DFT results

When CaYbNi₄ [F4̄3m, cubic] is calculated with r²SCAN, the bulk modulus is 110 GPa.

We ran r²SCAN on CaSb₂O₆ [P6₃/mcm, hexagonal] and found that its bulk modulus is 111 GPa.

When Zn2Ti3O8 [P4332] is calculated with r²SCAN+U, the bulk modulus is 140 GPa.

We ran r²SCAN on Hg2In30O46(O2) [P1] and found that its bulk modulus is 158 GPa.

When ZrMnNi₄ [F4̄3m, cubic] is calculated with r²SCAN, the bulk modulus is 182 GPa.

When Sc₂Zr₅GeSe₁₄ [P1̄, triclinic] is calculated with r²SCAN, the bulk modulus is 33 GPa.

When Sn₃SiO₅ [Cc, monoclinic] is calculated with r²SCAN, the bulk modulus is 30 GPa.

We ran r²SCAN on NaInTe [Cmcm, orthorhombic] and found that its bulk modulus is 26 GPa.

When GdBi₂₃TeSe₂₉S₆ [Cm, monoclinic] is calculated with r²SCAN+rVV10, the bulk modulus is 28 GPa.

When MgCdFe₁₅Ge₇O₃₂ [R3m, rhombohedral] is calculated with r²SCAN+U, the bulk modulus is 179 GPa.

When La4RhTe3 [P2/c] is calculated with r²SCAN+rVV10, the bulk modulus is 52 GPa.

When CoNi₂Si₆ [Immm, orthorhombic] is calculated with r²SCAN, the bulk modulus is 184 GPa.

We ran r²SCAN on Fe₆Ni₇Al₁₄ [R3̄, rhombohedral] and found that its bulk modulus is 132 GPa.

When ZrVBi [I4/mmm, tetragonal] is calculated with r²SCAN+rVV10, the bulk modulus is 89 GPa.

We ran r²SCAN on ZnSc₅Nb₆O₂₄ [P1, triclinic] and found that its bulk modulus is 172 GPa.

When BaMg₃GeN₄ [I4/m, tetragonal] is calculated with r²SCAN, the bulk modulus is 119 GPa.